Simulation summary

[PBE] PbGe2Se3 (P-3m1), -0.8% biaxial strain in the (0001) plane: cell volume per atom = 24.8 A^3/atom